Simulation summary

MFM capacitor at 0 V (ferroelectric: Pca21 Hf$_{0.5}$Zr$_{0.5}$O$_{2}$ (111), both electrodes: Rh (111)), 6 cation planes thick, ordered alloy, fcc Rh strained to fit the film, abrupt single-domain model, polarization counted from cubic fluorite, polarized from bottom to top, with one O vacancy just above cation plane 4 from the bottom (by its place in the cubic fluorite), on a site that is threefold in the bulk, one per 45 Å², neutral cell, planes counted from the interface that the polarization points away from
functional: r2SCAN+rVV10
remark: not checked against measurements; the defect may be spread over several sites
defect-induced Δ(E$_{band}$ − E$_{F}$) in cation plane 1: -0.35 eV
defect-induced Δ(E$_{band}$ − E$_{F}$) in cation plane 2: -0.33 eV
defect-induced Δ(E$_{band}$ − E$_{F}$) in cation plane 3: -0.56 eV
defect-induced Δ(E$_{band}$ − E$_{F}$) in cation plane 4: -0.56 eV
defect-induced Δ(E$_{band}$ − E$_{F}$) in cation plane 5: -0.44 eV
defect-induced Δ(E$_{band}$ − E$_{F}$) in cation plane 6: -0.12 eV

InP, Sb$_{\mathrm{In}}$ defect, in its lowest form at each charge
functional: r2SCAN
isotropic elastic dipole in charge state +1 with the Fermi level at the VBM (positive for lattice expansion): 3.8 eV

amorphous In-Ga-Zn-O (In:Ga:Zn = 5:1:6), In atom (bonded to 5 O; 3.56 Å from the defect) at an O vacancy with one H 2.0 Å away (charge -1; as H on metal; the missing O was bonded to 1 In, 1 Ga and 1 Zn; the metals nearest to the vacant site are Zn at 1.6 Å, Ga at 1.7 Å, In at 2.3 Å, Zn at 3.4 Å and In at 3.4 Å)
functional: HSE06 on r2SCAN geometries
remark: such values missed their lab check, which had only other elements; a learned potential made the glass; it may ionize in a larger cell; metals trap two of the electrons, and in HSE06 such forms are almost never as stable as charge +1
¹¹⁵In quadrupolar coupling constant C_Q: 157 MHz

amorphous indium gallium oxide with an atomic In:Ga ratio of 1:2, O atom (bonded to 3 Ga at 1.86 to 1.89 Å), defect-free, quenched sample 4
functional: HSE06 on r2SCAN geometries
remark: such values missed their lab check; a learned potential made the glass
¹⁷O quadrupolar coupling constant C_Q: 7.25 MHz

amorphous In-Ga-Zn-O (In:Ga:Zn = 1:1:2), In atom (with a share of the trapped electrons; neighbours O at 2.14, 2.16, 2.18 and 2.32 Å; nearest metal Ga at 2.58 Å; 4.2 Å from the defect) at interstitial H (charge -1; as a hydroxyl; nearest metals Zn at 2.5 Å, Ga at 2.5 Å, Zn at 2.6 Å, Ga at 2.7 Å and Zn at 2.8 Å)
functional: r2SCAN
remark: a learned potential made the glass; metals trap two of the electrons, and in HSE06 such forms are almost never as stable as charge +1; includes a lasting rearrangement of the glass
change in s-orbital occupation in the atomic sphere relative to the same atom in the defect-free structure: 0.10

rock salt GaN with Li on 8.33% of the cation sites and Hf on 16.7% of the cation sites, stress-free, one quasi-random Ga36Hf8Li4N48 cell
functional: r2SCAN+rVV10
effective coordination number (ECN) of Ga: 5.6
average bond length l$_{av}$ of Ga: 2.106 angstrom
effective coordination number (ECN) of Li: 5.7
average bond length l$_{av}$ of Li: 2.236 angstrom
effective coordination number (ECN) of Hf: 5.8
average bond length l$_{av}$ of Hf: 2.166 angstrom

monoclinic As$_{2}$Se$_{3}$ (space group P2$_{1}$/c, #14), Pt$_{\mathrm{As}}$ defect, on the 4e site with 3 Se neighbours at a mean 2.42 Å
functional: HSE06
free-to-bound emission linewidth at 300 K (hole capture in charge state -1): 0.38 eV

bare Co(0001) surface, Cl atom (bonded to Al, and to 2 Co of the surface) of intact adsorbed AlMe2Cl, coverage 1.19 per nm²
functional: PBEsol ΔSCF on r2SCAN+rVV10 geometries
remark: its lab check passed, but had no case like this; partly dissociated, with a bond stretched by over 18%; at best metastable, as a reacted form is lower
BE(Cl 2p3/2) relative to the Fermi edge with single-line experimental calibration: 198.79 eV

In diffusion along the Σ7 (21-30)[0001] symmetric tilt grain boundary in hcp Ru
functional: r2SCAN
remark: this method missed its lab check
vacancy-mediated migration barrier of substitutional In on Ru sites along [0001], as an In–vacancy pair: 2.58 eV
E$_{m}$ of the In interstitial/interstitialcy along [0001]: 3.31 eV

clean copper (110) surface, ordered monolayer of the thiol C4H10S (R-SH → RS* + ½ H2, R = butyl), 3.72 molecules per nm², 1 per cell
functional: r2SCAN+rVV10 on rev-vdW-DF2 geometries
remark: this kind of calculation missed its lab check; without the metal adatoms that real thiolates bind; such changes were mostly too negative; a thicker slab binds a little more weakly
work function shift ΔΦ on coating: -0.76 eV

amorphous indium gallium oxide with an atomic In:Ga ratio of 3:1, In atom (bonded to 6 O at 2.01 to 2.37 Å), defect-free, quenched sample 6
functional: r2SCAN
remark: such values missed their lab check, which had only other elements; a learned potential made the glass
¹¹⁵In quadrupolar coupling constant C_Q: -248 MHz
electric-field-gradient (EFG) asymmetry η: 0.44

transition state of the gas-phase ligand exchange Ru(C2H5)Cp(CO)2 + GeH4 → RuHCp(CO)2 + GeH3CH2CH3, singlet path
functional: ωB97X-D3(BJ)
breaking Ru–C bond length: 2.35 angstrom
Ru-C Mayer bond order (breaking bond): 0.43
breaking Ge–H bond length: 2.15 angstrom
Ge-H Mayer bond order (breaking bond): 0.12
r_Ru–H (forming bond): 1.56 angstrom
Mayer bond order of the forming Ru-H bond: 0.79

amorphous InGaZnO$_{4}$ with 6.9 OH groups/nm², N atom (bonded to 2 C and Hf; N-C 1.45 Å, N-Hf 2.01 Å; one of 2 alike) of intact adsorbed Hf(NEtMe)4, coverage 0.43 per nm²
functional: PBEsol ΔSCF on r2SCAN+rVV10 geometries
remark: its lab check passed, but had no case like this; one small patch, and a learned potential made the glass; the surface is metastable, as it has a lower form; at best metastable, as a reacted form is lower
N 1s binding energy (referenced to the vacuum level of the adsorbate-free surface, calibrated to one measured line): 402.66 eV

bixbyite In$_{2}$O$_{3}$, Se$_{\mathrm{O}}$ defect, net spin 1 μB at charge +5 and 0 μB at charge +4
functional: r2SCAN
remark: it has rearranged away from the named sites; one charge is never the lowest (negative U); an unsure charge correction; one charge would lose its carrier to a band; the host also self-traps holes; such barriers missed their lab check, and real ones can be far lower
ΔE$_{b}$ for hole capture, q = +4 (classical, from potential energy curves along the configuration coordinate): 0.55 eV

SiHMe3 adsorbed on GaN(0001), with NH2 on three in four of the top Ga atoms and NH3 on the rest, coverage 0.95 per nm², intact
functional: rev-vdW-DF2//r2SCAN+rVV10
remark: not checked against measurements; the slab has an unscreened polarization field
adsorption energy, defined as E(adsorbate/surface) − E(surface) − E(free adsorbate): -0.32 eV

BAs (F-43m) with Si on 3.12% of the B sites (1.1×10²¹ cm⁻³), periodic array of neutral dopants, at the undoped r2SCAN lattice
functional: r2SCAN
remark: not checked against measurements
spin-orbit correction to the Fermi energy measured from the conduction band minimum of the undoped host with rigid bands at the same electron density: 0.000 eV

an extra Sr atom in amorphous Si2N2O, Fermi level at mid-gap
functional: r2SCAN
remark: not checked against measurements; a learned potential made the glass; no lower charge was tried; the guest binds to a flaw of the glass in some cells
most stable charge state: 0.00 e

amorphous In-Ga-Zn-O (In:Ga:Zn = 1:2:1), Ga atom (bonded to 4 O; 3.66 Å from the defect) at an O vacancy (charge 0; the missing O was bonded to 1 In, 1 Ga and 1 Zn; nearest metals In at 1.3 Å, Ga at 1.7 Å, Zn at 3.2 Å, In at 3.4 Å and Zn at 3.5 Å)
functional: r2SCAN
remark: not checked against measurements; a learned potential made the glass; includes a lasting rearrangement of the glass; with the core hole its sign may differ
initial-state Ga 1s core-level shift (CLS) from the mean Ga binding energy in the defect-free film: 0.24 eV
initial-state ΔBE(Ga 1s) vs. the same atom without the defect: -0.38 eV

CH$_{3}$CHCH$_{2}$* dissociation to CH$_{3}$CHCH* + H* at the (100) surface of iridium
functional: harmonic transition-state theory on RPBE//rev-vdW-DF2
log10(k$_{1}$/s⁻¹), forward step, T = 200 °C: 10.2
log10(k$_{1}$/s⁻¹), forward step, T = 300 °C: 10.7
log10(k$_{1}$/s⁻¹), forward step, T = 400 °C: 11.1
log10 of the reverse rate constant in s⁻¹ at 300 °C, per site at unit coverages: 7.8
log10 of the reaction probability per incident gas molecule at 300 °C: -1.1

Si–N bond cleavage by aqueous OH⁻ in the silicon nitride cluster model Si(NH$_{2}$)$_{3}$-NH$_{2}$, 1 further explicit water, etchant at 1 mol/L, associative path
functional: ωB97M-V/C-PCM//B3LYP-D4
remark: this method missed its lab check; a structure keeps a stray imaginary mode; with so few waters the separated reactants lie too high, so the etchant seems too reactive
ΔG$_{RC}$ relative to isolated reactants (T = 25 °C): 29.7 kJ/mol

reaction Al(N(CH3)2)3* → Al(N(CH3)2)2* + N(CH3)2* on Al/Ni-terminated NiAl(110) precovered with 2.4 dmap per nm², 1.64 nm² cell, dmap: 1-dimethylamino-2-propoxide
functional: optB88-vdW//rev-vdW-DF2
remark: the same calculation in rev-vdW-DF2 missed its lab check on clean surfaces' barriers; the layer has a lower arrangement that the search missed; the surface itself rearranges; the layer rearranges into a higher form than its reference, and a lower one may exist; any barrier to entering the layer is left out
apparent activation barrier, referenced to the gas-phase reactant: -0.42 eV

the fourth transition state in the aqueous cleavage of the Si-N bond of Si(NH2)2(OH)-N(SiH3)2 (a cluster model of silicon nitride) by HF with HCl, 3 further explicit waters, etchant at 1 mol/L, its parts already together, associative path; at this point: H transfer
functional: ωB97M-V/SMD//B3LYP-D4
Wiberg bond index of the Si–N bond to the leaving group: 0.62
IAO atomic charge at the Si centre: 1.78 e
IAO partial charge of the leaving nitrogen atom: -1.32 e

bulk InAs (F-43m) in which 3.12% of the indium sites are occupied by calcium (impurity density 5.6×10²⁰ cm⁻³), periodic array of neutral dopants, at the undoped r2SCAN+rVV10 lattice, no spin-orbit coupling
functional: LAK on r2SCAN geometries
remark: not checked against measurements
valence band maximum minus Fermi energy for the pristine crystal with an equal number of holes in the rigid-band picture: 0.176 eV
rigid-band density of states at the Fermi level of the undoped host at the same hole concentration: 4.9e+21 per eV per cm³

BBr$_{2}$I + HI → BBrI$_{2}$ + HBr (gas-phase protonolysis)
functional: PW6B95-D3(BJ)//ωB97X-D3(BJ)
remark: the same calculation in ωB97M-V missed its lab check on activation energies
activation enthalpy at 298 K relative to the separated reactants on the singlet surface: 83.2 kJ/mol